DFT results

We ran ωB97M-V//ωB97X-D3(BJ) on the gas-phase dissociative ionization e⁻ + AlMe3(PMe3) → AlMe3⁺ + PMe3 + 2 e⁻ (remark: not checked against measurements) and found that its thermochemical threshold at 0 K is 9.76 eV.

When the aqueous-phase reaction GeCl3(OH) + H2O → GeCl3(OH)2⁻ + H⁺ is calculated with r2SCAN-D4/SMD//B3LYP-D4 with 12 explicit outer waters (remark: the same calculation in ωB97M-V/SMD missed its lab check; the method's mean absolute error on like measurements is 2.6 log units; a structure keeps a stray imaginary mode), the pK_a at 25 °C is -3.1.

We ran scalar-relativistic Hartree-Fock on the Ar + Br system (two neutral atoms in free space) (head-on impact, CM-frame energies, lowest electronic state obtained) (remark: not checked against measurements) and found that its minimum approach distance at an energy of 1000 eV is 0.533 Å and its minimum approach distance at an energy of 3000 eV is 0.3582 Å.

When wurtzite AlN with Ge on 12.5% of the cation sites and compensating vacancies on 4.17% of the cation sites (stress-free, one quasi-random Al40Ge6N48 cell) is calculated with HSE06 on r2SCAN+rVV10 geometries (remark: this method missed its lab check), the computed band-gap energy (counting any defect levels) is 3.6 eV.

We ran RPBE//r2SCAN+rVV10 on the reaction SiH3CH3(g) → SiH2CH3* + H* (dissociative adsorption; SiH2CH3 goes to the Sn atom and H to the Si atom) at the two atoms of one dimer (bare Si and bare Sn) on clean Si(001)-(2×1) surface (lateral cell area of 2.36 nm²) (remark: r2SCAN+rVV10 missed its lab check on barriers; the saddle covers only part of the step) and found that its Ea from the adsorbed state is 0.33 eV and its energy of the transition state above the separated reactants is 0.25 eV.

When an In atom (with a share of the trapped electrons; neighbours O at 2.14, 2.20, 2.20 and 2.47 Å; nearest metal Ga at 2.60 Å; 1.71 Å from the defect) at an O vacancy (charge 0; the missing O was bonded to 1 In and 2 Ga; nearest metals Ga at 1.5 Å, In at 1.7 Å, Ga at 2.5 Å, Zn at 3.3 Å and In at 3.4 Å) in low-density amorphous structure of InGaZnO4 at 5.53 grams per cubic centimetre is calculated with LAK on r2SCAN geometries (remark: such values missed their lab check, which had only other elements; a learned potential made the glass), the nuclear quadrupole interaction constant C_Q(¹¹⁵In) is 370 MHz and the ηQ is 0.35.

When the N-vacancy pair (N(P)–V(P)) in gallium phosphide (GaP) (lowest-energy configuration for each charge state) is calculated with DD-r2SCAN (remark: not checked against measurements), the minimum eigenvalue of the elastic dipole tensor P(q = +3), electron chemical potential at the VBM (positive for a defect that expands the host) is -3.1 eV, the middle principal elastic dipole moment at charge +3, Fermi level at VBM (sign convention: positive expands the crystal) is -1.7 eV and the P_max(q = +3, EF = E_VBM), largest eigenvalue of the elastic dipole tensor (positive = expansion) is 3.4 eV.

We ran optB88-vdW//rev-vdW-DF2 on Si3H8* → SiH3SiHSiH3* + H* on the Si-terminated tetragonal MoSi2(112) surface (remark: the same calculation in rev-vdW-DF2 missed its lab check) and found that its activation energy from the adsorbed reactant is 0.46 eV and its ETS − E(gas-phase reactant) is -0.18 eV.